Computed values

| compound | system | method | remark | result |
|---|---|---|---|---|
| amorphous HfO2 with 6.7 OH per nm² | reaction O-H* + Hf(MeCp)2Me2 → O-Hf(MeCp)2Me* + CH4 (Hf(MeCp)2Me2 = dimethylbis(methylcyclopentadienyl)hafnium) at a full inhibitor layer of aniline (bound by aniline + OH* → C6H6N* + H2O; 4.2 per nm²), 1.19 nm² cell, gas at 10 Pa | transition-state theory on ωB97M-V//r²SCAN+rVV10 | not checked against measurements; crowded by its periodic images; from a constrained structure, not a true saddle; one patch of a glass that a learned potential made; with estimated vibrations | log10 of the rate constant of the reaction from the adsorbed state in s⁻¹ (250 °C) -37.3 |
| non-crystalline Si$_3$N$_4$ with 4.3 surface NH$_2$ and 4.3 surface NH per square nanometer | HfI4 adsorbed on a full inhibitor layer of acetic acid (bound by AcOH + NH2* → C2H3O2* + NH3; 4.3 per nm²), 1.16 nm² cell | ωB97M-V//r²SCAN+rVV10 | not checked against measurements; one patch of a glass that a learned potential made; the slab has a lower form | molecular adsorption energy (negative if bound) -1.70 eV |